Computed values

r2SCAN run on FK₂NbO₃ (space group I4mm, no. 107) finished: formation energy per atom = -2.83 eV/atom
PET-OMAD-S (machine-learned potential) run on InN₄Sc₂Y (space group Cmmm, no. 65) finished: formation energy per atom = -1.42 eV/atom
r2SCAN run on Ag₂Cu (space group I4/mcm, no. 140) finished: formation energy per atom = 0.12 eV/atom
PET-OMat-S (machine-learned potential) run on CdCu₂SSe₂SiTe (space group Cm, no. 8) finished: formation energy per atom = -0.35 eV/atom
PET-OMAD-S (machine-learned potential) run on Mo₅W (space group Cmmm, no. 65) finished: formation energy per atom = 0.00 eV/atom
SG4 run on AgBaMg (space group P6̄m2, no. 187) finished: formation energy per atom = -0.11 eV/atom
LDA run on CsKLi₂Te₂ (space group P3̄m1, no. 164) finished: formation energy per atom = -1.07 eV/atom
PBEsol run on HfYZr₂ (space group Cmmm, no. 65) finished: formation energy per atom = 0.13 eV/atom
GAM run on PdRu₂Si₂ (space group P4/mbm, no. 127) finished: formation energy per atom = -0.90 eV/atom
LDA run on AgHfNbO₅ (space group C2/c, no. 15) (remark: doubtful: it includes the strain energy of another functional's geometry) finished: formation energy per atom = -2.71 eV/atom
PET-OMAD-S (machine-learned potential) run on MgAg2SiSe2S2 (space group Pc) finished: formation energy per atom = -0.57 eV/atom
PET-OMAD-S (machine-learned potential) run on alpha-NaFeO2-type HfN₂Sr finished: formation energy per atom = -1.55 eV/atom
MS-PBEl run on ZrSSe (space group P21/m) (remark: doubtful: it includes the strain energy of another functional's geometry) finished: formation energy per atom = -1.47 eV/atom
LDA run on H₄PdPtRb₄ (space group Cmmm, no. 65) (remark: doubtful: it includes the strain energy of another functional's geometry) finished: formation energy per atom = -0.31 eV/atom
PBEsol run on GaSe (space group Pnnm) finished: formation energy per atom = -0.46 eV/atom [experiment: GaSe (phase not stated): formation enthalpy = -161.2 kJ/mol, or -0.8354 eV/atom]
PBEsol run on LaPd2In (space group R-3m) finished: formation energy per atom = -0.76 eV/atom
r2SCAN run on Ca4Pd4ZnAg (space group C2/m) finished: formation energy per atom = -0.66 eV/atom
RPA@PBEsol run on AlCoFeV (space group F4̄3m, no. 216) (remark: doubtful: it includes the strain energy of another functional's geometry) finished: formation energy per atom = -0.33 eV/atom
r²SCAN+SOC run on InSSeTi (space group R3m, no. 160) finished: formation energy per atom = -1.07 eV/atom
r2SCAN run on Al₃As₂P (space group Imm2, no. 44) finished: formation energy per atom = -0.67 eV/atom
PBEsol run on Ga₂MgO₃Se (space group P1, no. 1) finished: formation energy per atom = -1.73 eV/atom
HSE06 run on C₆Mo₃NbTa₂ (space group P3̄m1, no. 164) (remark: doubtful: it includes the strain energy of another functional's geometry) finished: formation energy per atom = -0.27 eV/atom
r2SCAN run on NOSc₂ (space group R3̄m, no. 166) finished: formation energy per atom = -2.79 eV/atom
PBEsol run on La₂O₆ScY (space group P1, no. 1) finished: formation energy per atom = -3.54 eV/atom